| crystal | symmetry | case | theory | largest eigenvalue of the on-site force-constant matrix (all other atoms held fixed) [eV/Å²] | self-force constant along the middle principal axis with the rest of the lattice frozen [eV/Å²] | minimum principal value of the onsite force-constant tensor Φii (all other atoms clamped) [eV/Å²] |
|---|---|---|---|---|---|---|
| 4H-SiC | P63mc | Be on Si's site next to P on Si's site, 4H polytype, charge -1, Cs symmetry, atom: the defect's P, with 4 C as neighbours | r2SCAN | 33.6 | 29.9 | 27.1 |
| GaN | - | (Sc_{Ga}–S_{N}) defect complex, charge +1, C3v symmetry, atom: the defect's S, with 3 Ga and 1 Sc as neighbours | r2SCAN | 15.9 | 15.7 | 14.9 |